magnesium orthostannate (Mg2SnO4) [Pbam, orthorhombic] by r2SCAN+D3(BJ) → highest zone-centre vibration of the computed cell 712.7 cm⁻¹
orthorhombic lanthanum tantalate, -1.2% isotropic strain within the (010) plane by DFT-LDA → theoretical band gap 3.39 eV